Simulation summary

DD-r²SCANH with spin-orbit coupling predicts that rubidium tetraselenotungstate [Pnma, no. 62] has a difference between the lowest direct and fundamental band gaps (E_dir − Eg) in DD-r2SCANH of 0.00 eV.

r2SCAN predicts that Ir₂Bi₅O₁₂ [C2/m, no. 12] has a theoretical E_gap of 0.0 eV.

r²SCAN+rVV10 gives magnesium perchlorate [P2₁/c, no. 14] a net spin moment of 0.0 μ_B/atom.

vdW-DF3-opt2 gives tin(II) telluride [Pnma, no. 62] a net spin moment of 0.0 μ_B/atom.

r2SCAN predicts that Zn₂CaN₂(011̄1) surface [P3̄m1, no. 164] has a surface energy γ of 1.2 J m-2.

r²SCAN+rVV10 gives InTeS(001) surface [P2₁/c, no. 14] an ionisation energy I at the semilocal level of 5.19 eV and an electron affinity at the semilocal level of 4.58 eV.

r2SCAN predicts that AuTi₂ [I4/mmm, no. 139] has a modulus of rigidity (G) of 59 GPa and a Young's modulus of 157 GPa.

r2SCAN gives SnSi₇ [P4̄3m, no. 215] a crystal density of 3.01 g cm⁻³, a ΔE vs. competing phases of 80 meV per atom and a crystal binding energy relative to isolated atoms of 4.41 eV atom⁻¹.

r2SCAN gives Pd₁₂La₂Si₇ [P3̄, no. 147] a net spin moment of 0.0 μ_B/atom.

r²SCAN+rVV10 predicts that ZrHf₄N₄ [I4/m, no. 87] has a V/N of 13 A^3/atom.

r²SCAN+rVV10 gives LiScZn17 [R3m] a net spin moment of 0.0 μ_B/atom.

r2SCAN predicts that Cuᵢ in Pt₃Ni₇ [Pmm2, no. 25] has a total magnetic moment of the cell with one extra Cu atom relative to the pristine cell of 0.57 μB.

HSE06 predicts that Mo₃WBa₆O₁₈ [R3, no. 146] has a ΔEf of -2.6 eV atom⁻¹.

r²SCAN+rVV10 gives LaLiSb [P4/nmm, no. 129] a V/N of 26 A^3/atom.

RPA, on RPBE's structures gives AlBeB(111) surface [F4̄3m, no. 216] a RPA adsorption energy of CO of -0.58 eV.

r2SCAN predicts that ZnCu₂Zr(311) surface [Fm3̄m, no. 225] has a surface energy γ of 1.9 J m-2.

r2SCAN predicts that CrZn₁₁Cd₄Se₁₆ [I222, no. 23] has a V/N of 24 A^3/atom.

r²SCAN+rVV10 predicts that Ag₂Pa [P6/mmm, no. 191] (spin polarization neglected) has a crystal density of 12.12 g cm⁻³, a crystal binding energy relative to isolated atoms of 4.30 eV atom⁻¹ and an electronic density of states at the Fermi level N(EF) of 0.565 per eV per atom.

r²SCAN+rVV10 gives Sc₆SbSe₅ [C2/m, no. 12] a net spin moment of 0.0 μ_B/atom.

the study of a defect (r²SCAN, against HSE06's band edges) predicts that interstitial F in Zr3TiO8 [I-42m] has a ΔHf of the defect at EF = E_VBM + Eg/2 in its most favorable growth limit of 1.53 eV and an energy to form the interstitial from its elemental reservoir at a mid-gap Fermi level of -1.27 eV.

r²SCAN+U predicts that V2Mo2O11 [R-3m] has a theoretical E_gap of 1.0 eV.

HSE06 predicts that NdLa₃O₆ [R3̄, no. 148] (remark: 4f levels left out) has a theoretical smallest valence-to-conduction band separation at the same k-point of 5.11 eV and a theoretical SOC-corrected band gap of 5.08 eV.

r2SCAN gives ZnK₂GeSe₄ [I4̄2m, no. 121] a ΔEf of -1.0 eV atom⁻¹.

r²SCAN+U predicts that BeCu₇Sr₈F₃₂ [Immm, no. 71] has a modulus of rigidity (G) of 25 GPa and a Young's modulus of 69 GPa.